DFT results

With DFT-r2SCAN, we obtain for an O atom (bonded to 3 Ga; 3.42 Å from the defect) at an O vacancy (charge +2; the missing O was bonded to 3 Ga; nearest metals Ga at 2.3 Å, Ga at 2.3 Å, Ga at 2.5 Å, Ga at 3.1 Å and Ga at 3.1 Å) in amorphous Ga2O3 (remark: such values missed their lab check; a learned potential made the glass) a C_Q(¹⁷O) of 5.97 MHz and an asymmetry parameter of the nuclear quadrupole interaction of 0.34.

With DFT-r2SCAN, we obtain for an O atom (bonded to 3 In and 1 Zn; 3.19 Å from the defect) at an O vacancy with one H 3.3 Å away (charge -1; as H on metal; the missing O was bonded to 3 In and 1 Zn; the metals nearest to the vacant site are In at 1.7 Å, In at 2.1 Å, In at 2.5 Å, In at 2.7 Å and Zn at 3.7 Å) in amorphous InGaZnO_x (In/Ga/Zn molar ratio 3/1/2) (remark: such values missed their lab check; a learned potential made the glass; it may ionize in a larger cell; metals trap two of the electrons, and in HSE06 such forms are almost never as stable as charge +1) a C_Q(¹⁷O) of 2.27 MHz and an asymmetry parameter of the nuclear quadrupole interaction of 0.76.

With HSE06 on r²SCAN geometries, we obtain for an O atom (bonded to 1 In, 1 Ga and 2 Zn; 2.83 Å from the defect) at interstitial H (charge +1; as a hydroxyl; nearest metals Ga at 2.4 Å, Zn at 2.5 Å, Ga at 2.8 Å, Zn at 2.9 Å and Ga at 3.1 Å) in amorphous InGaZnO_x (In/Ga/Zn molar ratio 3/2/1) (remark: such values missed their lab check; a learned potential made the glass) a C_Q(¹⁷O) of 1.51 MHz.

Calculations on an O atom (bonded to 4 In at 2.07 to 2.47 Å) in amorphous In-Ga-Zn oxide (In:Ga:Zn = 1:1:2) (defect-free, quenched sample 7) with LAK on r²SCAN geometries (remark: such values missed their lab check; a learned potential made the glass) yield a C_Q(¹⁷O) of -3.79 MHz.